Within r2SCAN+rVV10//rev-vdW-DF2, the reaction Ru(Me-amd)* → Ru* + Me-amd* on Ru(10-11) (Me-amd: N,N'-dimethylacetamidinate) (remark: this method puts whole depositions too far uphill) is found to have a reaction energy (each species adsorbed separately) of -0.31 eV.

The reaction O-H* + (O)2AlEt* → (O)3Al* + C2H6 (later ligand exchange; following O-H* + AlEt3 → O-AlEt2* + C2H6 and then O-H* + O-AlEt2* → (O)2AlEt* + C2H6; the grafted Al is bonded to two O of the surface) on a-SiO2 surface, OH coverage 4.1 nm⁻² (surface cell area 1.45 nm²) was studied in ωB97M-V//r2SCAN+rVV10 with a CCSD(T) cluster correction (remark: not checked against measurements; may be largely strain; one patch of a glass that a learned potential made), where its reaction energy (to the separated products) equals 0.91 eV.

Within rev-vdW-DF2//r2SCAN+rVV10, the reaction [O]* + Mo(CO)6 → [O]Mo(CO)5* + CO at a full inhibitor layer of pivalic acid (bound by tBuCOOH → C5H9O* + O* + ½ H2; 2.6 per nm²) on pristine Mo(110) (1.54 nm² surface unit cell) (remark: not checked against measurements) is found to have a reaction energy (from the separated reactants to the adsorbed products) of 1.03 eV and a reaction energy (from the separated reactants to the separated products) of 2.34 eV.

Within rev-vdW-DF2, the elementary step CF2O* + * → CF2* + O* on Rh(211) (remark: not checked against measurements) is found to have a reaction energy (each species adsorbed separately) of -0.23 eV.

Within rev-vdW-DF2, the reaction NiCl2* + SiH3* → NiCl* + SiH3Cl* on Ni/Si-terminated NiSi(111) (remark: this method puts whole depositions too far uphill) is found to have a reaction energy (each species adsorbed separately) of 0.58 eV.

Within r2SCAN+rVV10//rev-vdW-DF2, transfer of the CH3CH(CH2)NC(CH3)NCH(CH3)CH3 ligand from adsorbed Co(CH3CH(CH2)NC(CH3)NCH(CH3)CH3) to the Co(0001) surface, giving Co* and CH3CH(CH2)NC(CH3)NCH(CH3)CH3* (remark: this method puts whole depositions too far uphill; its magnetic state may differ from rev-vdW-DF2's) is found to have a reaction energy (each species adsorbed separately) of 0.01 eV.

Within RPBE//rev-vdW-DF2, the reaction AlHCl* → AlH* + Cl* on Al-terminated θ-CuAl2(001) (remark: this method puts whole depositions too far uphill) is found to have a reaction energy (each species adsorbed separately) of 0.12 eV.

Within optB88-vdW//r2SCAN+rVV10, the reaction SiMe3(NMe2) → C5H14NSi* + H* (by C-H scission; SiMe3(NMe2) = (dimethylamino)trimethylsilane) on pristine Ir(111) (1.02 nm² surface unit cell) (remark: not checked against measurements) is found to have a reaction energy (from the separated reactants to the adsorbed products, with the surface annealed) of -1.49 eV.